| Crystal | Space group | System | Theory | Remark | Ea = E_f + Em for diffusion along [001] mediated by Cu antisite-vacancy pairs at 300 °C, effective value [eV] |
|---|---|---|---|---|---|
| tetragonal copper dialuminide (CuAl₂) | I4/mcm, tetragonal | 0.2 at.% excess Al | r²SCAN + dilute-defect thermodynamics | this method missed its lab check on diffusion in compounds; a lower path may exist | 3.41 |